When Be solute in TaN [P-6m2, hexagonal] (chemical-potential range limited by precipitation of the pure elements or by vacancies forming spontaneously, without other compounds as competing phases) is calculated with PBEsol on r2SCAN geometries (remark: the same calculation in r2SCAN missed its lab check; may not be converged with the cell's size; this route is in doubt), the equilibrium activation energy of diffusion by N vacancies, from its most stable site (Ta-rich) is 5.85 eV and the equilibrium activation energy of diffusion by N vacancies, from its most stable site (N-rich) is 13.42 eV.